Task: estimate the PBEsol result for ordered TiSi0.5Ge0.5 (P-6m2, no. 187) (-1% biaxial strain in the (11-20) plane).
Answer: strain perpendicular to the (11-20) plane 1.595 %

Q: What does PBEsol give for Mn1 Mo1 N2 (P-6m2, no. 187) (+1% biaxial strain in the (11-20) plane)?
A: The strain perpendicular to the (11-20) plane is -0.563 %.

Q: What does PBEsol give for ordered InGa0.5Al0.5O3 (P-6m2, no. 187) (-2% biaxial strain in the (11-20) plane)?
A: The strain perpendicular to the (11-20) plane is 2.175 %.

Task: estimate the r2SCAN result for Al2 Li3 (R-3m, no. 166) (+1.2% biaxial strain in the (11-20) plane).
Answer: strain perpendicular to the (11-20) plane -0.083 %

Q: What does PBE give for Ge5 Si1 (P3m1, no. 156) (+0.75% biaxial strain in the (11-20) plane)?
A: The strain perpendicular to the (11-20) plane is -0.297 %.

Q: What does r2SCAN give for Ga1 In1 O3 (R3c, no. 161) (-0.8% biaxial strain in the (11-20) plane)?
A: The strain perpendicular to the (11-20) plane is 0.627 %.

Q: What does PBEsol give for 4H-barium manganite (+1.5% biaxial strain in the (11-20) plane) (remark: not the ground state)?
A: The strain perpendicular to the (11-20) plane is -0.896 %.

Q: What does PBE give for Cu1 Rb5 Se3 (P-62m, no. 189) (+1% biaxial strain in the (11-20) plane)?
A: The strain perpendicular to the (11-20) plane is -0.796 %.

Task: estimate the PBEsol result for Mo1 Ru6 Ti1 (P-6m2, no. 187) (-0.8% biaxial strain in the (11-20) plane).
Answer: strain perpendicular to the (11-20) plane 0.821 %

Q: What does PBEsol give for Al2Cu (P-3m1) (+1.5% biaxial strain in the (11-20) plane)?
A: The strain perpendicular to the (11-20) plane is -1.333 %.

Task: estimate the PBEsol result for S6 Sn1 Ta3 (P63/mcm, no. 193) (-1% biaxial strain in the (11-20) plane).
Answer: strain perpendicular to the (11-20) plane 0.414 %

Q: What does PBEsol give for C1 Mo2 N2 Nb1 (P-6m2, no. 187) (+0.5% biaxial strain in the (11-20) plane)?
A: The strain perpendicular to the (11-20) plane is -0.267 %.

Q: What does PBEsol give for Al4 Tb1 Y1 (P6/mmm, no. 191) (+1.2% biaxial strain in the (11-20) plane)?
A: The strain perpendicular to the (11-20) plane is -0.583 %.

Q: What does PBEsol give for Sn5SiGe6 (P3m1) (-2% biaxial strain in the (11-20) plane)?
A: The strain perpendicular to the (11-20) plane is 1.421 %.

Q: What does PBE give for α-cesium antimony chloride (P321, no. 150) (-1.5% biaxial strain in the (11-20) plane)?
A: The strain perpendicular to the (11-20) plane is 1.464 %.

Q: What does PBEsol give for 4H-silicon carbide (P63mc, no. 186) (+1.6% biaxial strain in the (11-20) plane)?
A: The strain perpendicular to the (11-20) plane is -0.507 %.